O vacancy near the amorphous HfO2/amorphous SiO2 interface, 2.0 Å into the amorphous HfO2 from interface 1, total charge +2, reaction: H in the O vacancy + H on a nearby anion → the vacancy + H2
functional: HISS + transition-state theory with a kT/h prefactor
remark: one path at one site in one model; may include a change elsewhere in the stack; not checked against measurements
log10 of the zero-point-corrected forward rate per second (at 125 °C): 0.4
log10 of the zero-point-corrected forward rate per second (at 400 °C): 5.7

amorphous indium gallium zinc oxide with an atomic ratio of In:Ga:Zn = 2:1:2, interstitial H (charge +1)
functional: DFT (r2SCAN)
remark: not checked against measurements; a learned potential made the glass; without the cell's charged background, about 0.2 eV higher per unit of positive charge; with the core hole its sign may differ; some sites aren't minima in HSE06; some sites include a lasting rearrangement of the glass
initial-state O 1s binding-energy shift (averaged over the O other than a hydroxyl's within 4 Å of the defect, relative to the same atoms without it, mean over 14 sites): 0.10 eV
initial-state O 1s binding-energy shift (averaged over the O other than a hydroxyl's within 4 Å of the defect, relative to the same atoms without it, lowest of 14 sites): -0.04 eV
initial-state O 1s binding-energy shift (averaged over the O other than a hydroxyl's within 4 Å of the defect, relative to the same atoms without it, highest of 14 sites): 0.22 eV

lithium metatantalate (LiTaO3) (R3c, no. 161), LiNbO3-type structure, in compression along [10-10], other stresses relaxed
functional: DFT (r2SCAN)
remark: past the first instability in r2SCAN
stiffness of the softest long-wavelength acoustic wave (at 18% compressive strain): -4.2 GPa
stiffness of the softest long-wavelength acoustic wave (at 20% compressive strain): -38.2 GPa

aluminium (Al) (Fm-3m, no. 225), vanadium on an aluminum site at a coherent twin boundary (CTB) on (111)
functional: DFT (r2SCAN)
remark: this method missed its lab check; the reference site may not be converged
change in the fault energy per 1% of sites (estimated for a dilute random solution): 6.8 mJ/m²

amorphous HfO2 surface bearing 6.7 OH groups per nm², reaction O-H* + HfCp2Me2 → O-Hf(C5H5)2Me* + CH4 (HfCp2Me2 = bis(cyclopentadienyl)dimethylhafnium) at a full inhibitor layer of butanethiol (bound by BuSH + OH* → C4H9S* + H2O; 3.3 per nm²), 1.19 nm² cell, gas at 10 Pa
functional: transition-state theory on optB88-vdW//r2SCAN+rVV10
remark: not checked against measurements; a spectator ligand has slipped on or left its metal; a surface atom is drawn up, over an unknown barrier; an unconfirmed saddle; one patch of a glass that a learned potential made; the separated products may be too high; with estimated vibrations
log10 of the net rate per site in s⁻¹, ignoring competing reactions (150 °C): -18.4
log10 of the net rate per site in s⁻¹, ignoring competing reactions (250 °C): -15.4
log10 of the net rate per site in s⁻¹, ignoring competing reactions (350 °C): -13.4

abstraction reaction SiH2Cl2 + CF3 → SiHCl2 + CHF3 in the gas phase
functional: PW6B95-D3(BJ)//ωB97X-D3(BJ)
reaction enthalpy at 298 K: -60.3 kJ/mol

AgBi6S9 (C2/m), r2SCAN structure, axes b < a < c
functional: DFT (r2SCAN)
remark: without dispersion, so weakly bound layers or chains may lie too far apart
mean Fermi velocity: 7.18 ×10⁵ m/s

substrate-free Hf0.5Zr0.5O2 film with a thickness of 4 cation layers, cut parallel to the (011) plane of the polar Pca21 crystal, polar axis c, Hf and Zr in alternate planes, 1×2 cell, with 1 × (O²⁻ added on the positive face and O²⁻ taken off on the negative face) per 75 Å² cell, faces named by its polarization as cut
functional: HSE06 on r2SCAN+rVV10 geometries
remark: not checked against measurements; the film left that phase as it relaxed, and what it became depends on the search; the k-mesh can miss a band edge
ionisation energy (polarization's positive face): 7.31 eV
ionisation energy (polarization's negative face): 6.51 eV
electron affinity (polarization's positive face): 2.42 eV
electron affinity (polarization's negative face): 1.62 eV
calculated band gap (counting any surface states): 4.89 eV